DFT results

Calculations on HfCl4 adsorbed on Si(100)-(2×1), with one F on each dimer atom (coverage 0.85 per nm², intact) with RPA+rSE@PBEsol//r²SCAN+rVV10 (remark: not checked against measurements; at best metastable, as a reacted form is lower in r2SCAN+rVV10) yield a binding energy to the surface (negative if bound) of -0.69 eV.
With rev-vdW-DF2//r²SCAN+rVV10, we obtain for AlMeCl2 adsorbed on hydroxylated α-Al2O3(0001), with 15.3 bridging OH per nm² (coverage 0.73 per nm², intact) (remark: not checked against measurements; counts from the monomer, though the vapour can be largely dimers) a binding energy to the surface (negative if bound) of -2.05 eV.
With HSE06-D3//r²SCAN+rVV10, we obtain for atomic H adsorbed on bare α-quartz SiO2(0001), closed by siloxane bridges (coverage 0.70 per nm²) (remark: not checked against measurements) a binding energy to the surface (negative if bound) of -0.04 eV and an adsorption energy referenced to half a gas-phase H2 molecule of 2.23 eV.
Calculations on Hf(NEt2)4 adsorbed on bare Mo(110) (intact molecule, surface coverage 0.65 nm^-2) with r²SCAN+rVV10 (remark: this method missed its lab check) yield a binding energy to the surface (negative if bound) of -3.12 eV.
Calculations on N2O adsorbed on a β-Si3N4(0001) surface terminated with 6.0 NH2 nm⁻² and 6.0 NH nm⁻² (intact molecule, surface coverage 0.67 nm^-2) with rev-vdW-DF2//r²SCAN+rVV10 (remark: not checked against measurements) yield a binding energy to the surface (negative if bound) of -0.20 eV.
With ωB97M-V//r²SCAN+rVV10, we obtain for SiMe4 adsorbed on bare Ge(100), with buckled dimers (p(2×2)) (intact molecule, surface coverage 0.78 nm^-2) (remark: the same calculation in r2SCAN+rVV10 missed its lab check) a binding energy to the surface (negative if bound) of -0.58 eV.
Calculations on HfBr4-adsorbed hydroxylated m-ZrO2 (-111) surface, 4.5 bridging OH groups/nm² (intact molecule, surface coverage 0.75 nm^-2) with ωB97M-V//r²SCAN+rVV10 (remark: not checked against measurements; a bond of the surface opens) yield a binding energy to the surface (negative if bound) of -3.68 eV.
Calculations on HCl adsorbed on the Si-terminated CoSi2(111) surface pre-covered by 8.1 Cl nm⁻² (slab cell with a surface area of 1.12 nm²) with optB88-vdW//rev-vdW-DF2 (remark: the same calculation in rev-vdW-DF2 missed its lab check on clean surfaces; the surface itself rearranges) yield a ΔE_ads (negative for stable adsorption) of -0.18 eV and a weakening of adsorption relative to the clean surface (positive if weaker) of 0.07 eV.
Calculations on CH3OH adsorbed on the Rh(111) surface precovered with 6.0 × 10^14 CO/cm² (slab cell with a surface area of 1.01 nm²) with rev-vdW-DF2 (remark: this method missed its lab check on clean surfaces) yield a ΔE_ads (negative for stable adsorption) of -1.09 eV and a weakening of adsorption relative to the clean surface (positive if weaker) of -0.43 eV.
Calculations on hydrogen atom adsorbed on the clean (100) facet of TiN (0.86/nm² coverage) with r²SCAN+rVV10 (remark: this method missed its lab check) yield a binding energy to the surface (negative if bound) of -2.25 eV and an adsorption energy referenced to half a gas-phase H2 molecule of 0.08 eV.
With vdW-DF2, we obtain for C2H2/Co(0001), clean surface (intact molecule, surface coverage 1.19 nm^-2) (remark: the same calculation in r2SCAN+rVV10 missed its lab check) a binding energy to the surface (negative if bound) of -1.56 eV.
Calculations on atomic H on the GaN(0001) surface with its top Ga atoms 75% NH2-capped and 25% NH3-capped (0.95/nm² coverage) with rev-vdW-DF2//r²SCAN+rVV10 (remark: not checked against measurements; a self-trapped state could be lower; the gap nearly closes, so it's sensitive to the cell and method; the slab has an unscreened polarization field) yield a binding energy to the surface (negative if bound) of -1.47 eV and an adsorption energy referenced to half a gas-phase H2 molecule of 0.96 eV.